Computed values

- Pd5SnPb (P4/mmm), uniaxial strain ε = -1% along [001]: r2SCAN meta-GGA electronic density of states near the Fermi level (within about 0.2 eV) 0.247 states/eV per atom, energy difference ΔE with respect to the unstrained lattice 0.466 meV/atom, uniaxial tensile stress (negative in compression) -0.819 GPa
- ZnGa3AsTe4 (P1): AK13 hole eff. mass (directional harmonic avg.) 0.344 m₀
- CrTi3P4 (P2/m): PET-OMat-S (machine-learned potential) (remark: not the ground state) atomic volume 15.3 Å³ per atom
- C7H4NiO2S7 (C2/c), 1 GPa: r2SCAN meta-GGA effective mass of electrons 3.79 m₀
- TaC (Cmcm): r2SCAN meta-GGA electronic density of states near the Fermi level (within about 0.2 eV) 0.254 states/eV per atom, mean carrier speed at the Fermi energy 7.625 10⁵ m/s
- Ti2IrPtNi2Zn2 (P-4m2): DFT (PBEsol) electronic density of states near the Fermi level (within about 0.2 eV) 0.613 states/eV per atom
- VZrCN (P4mm): DFT (PBEsol) formation energy -1.01 eV atom⁻¹
- YFeGe2 (Cmcm): HSE06 hybrid DFT electronic density of states near the Fermi level (within about 0.2 eV) 0.585 states/eV per atom
- Li2FeBr5 (Cm): r2SCAN meta-GGA (remark: doubtful) hole eff. mass (directional harmonic avg.) 1.437 m₀
- CH3F2NOS (P-1), +1% (100) biaxial strain: r2SCAN+D4 atomic volume 11.3 Å³ per atom
- Cs2PtCl4IBr (I4mm): MACE-MPA-0 (machine-learned potential) single-crystal elastic constant C44 4.72 GPa, νH 0.236, polycrystalline longitudinal elastic wave velocity vl 1.913 km s⁻¹, speed of sound (shear waves, polycrystal) 1.124 km s⁻¹, elastic Debye temperature θD 111.2 K
- MnGa4 (Im-3m), -1% (110) biaxial strain: SevenNet-0 (machine-learned potential) (remark: not the ground state) energy difference ΔE with respect to the unstrained lattice 1.449 meV/atom, direction-averaged in-plane stress σip (positive for tension) -1.335 GPa